Simulation summary

With DFT (r2SCAN), we obtain for DyCoSn [#62] a bulk modulus of 78 GPa.

With DFT (r2SCAN), we obtain for Sc2ReSi2 [#127] a bulk modulus of 151 GPa.

Calculations on Sc6Mg2N [Fm-3m] with DFT-PBEsol yield a bulk modulus of 66 GPa.

Calculations on chalcopyrite silver aluminium diselenide with r2SCAN+rVV10 yield a bulk modulus of 62 GPa.

Calculations on Ti2NbBi [P4/mmm] with r2SCAN+rVV10 yield a bulk modulus of 130 GPa.

Calculations on Zr2Rh3Pd3 [Pmmm] with DFT (r2SCAN) yield a bulk modulus of 204 GPa.

Calculations on Sc2HfN3 [#12] with DFT (r2SCAN) yield a bulk modulus of 234 GPa.

Calculations on MnSb2O4 [P42/mbc] with r2SCAN+U yield a bulk modulus of 47 GPa.

With DFT (r2SCAN), we obtain for Hf3Ti7Ga3Sb3 [#189] a bulk modulus of 125 GPa.

With DFT (r2SCAN), we obtain for CaPdAlSi2 [I-4m2] a bulk modulus of 102 GPa.

With r2SCAN+rVV10, we obtain for La4SbTe2 [I-42d] a bulk modulus of 62 GPa.

Calculations on Mn3Co3Ga2 [R3m] with DFT (r2SCAN) yield a bulk modulus of 145 GPa.

With DFT (r2SCAN), we obtain for Rb4HfO4 [#14] a bulk modulus of 33 GPa.

Calculations on NdAgO2 [#166] with DFT (r2SCAN) yield a bulk modulus of 106 GPa.

With DFT (r2SCAN), we obtain for Ba2Ti2O5 [#123] a bulk modulus of 132 GPa.

Calculations on CuGeAsTe [#160] with r2SCAN+rVV10 yield a bulk modulus of 66 GPa.

With r2SCAN+rVV10, we obtain for Ag3InGa2Se6 [I-4] a bulk modulus of 57 GPa.

Calculations on PdAs [#164] with DFT (r2SCAN) yield a bulk modulus of 113 GPa.

Calculations on Mg4Rh7P6 [#229] with r2SCAN+rVV10 yield a bulk modulus of 172 GPa.

With DFT-PBEsol, we obtain for CuSn2As3 [#9] a bulk modulus of 63 GPa.

Calculations on YInTe2 [R-3m] with r2SCAN+rVV10 yield a bulk modulus of 33 GPa.

With DFT (r2SCAN), we obtain for VSeBr [#119] a bulk modulus of 37 GPa.

With r2SCAN+D4, we obtain for NO3Cl [P212121] a bulk modulus of 9 GPa.

With DFT (r2SCAN), we obtain for NiCr2Te4 [#227] a bulk modulus of 59 GPa.

With DFT (r2SCAN), we obtain for LiNb10O18 [P21/c] a bulk modulus of 171 GPa.

With DFT (r2SCAN), we obtain for LaTiNbO6 [#149] a bulk modulus of 148 GPa.

With r2SCAN+U, we obtain for GeVO4 [#109] a bulk modulus of 259 GPa.

Calculations on K2Ta15O32 [P-1] with DFT (r2SCAN) yield a bulk modulus of 126 GPa.

With DFT (r2SCAN), we obtain for FeB-type hafnium monoboride [#62] a bulk modulus of 204 GPa.

With DFT (r2SCAN), we obtain for MgHgZn2Se4 [#121] a bulk modulus of 57 GPa.

With r2SCAN+rVV10, we obtain for Bi2Ge2S5 [#62] a bulk modulus of 30 GPa.

Calculations on Cu2Ni3Se8 [#12] with DFT (r2SCAN) yield a bulk modulus of 75 GPa.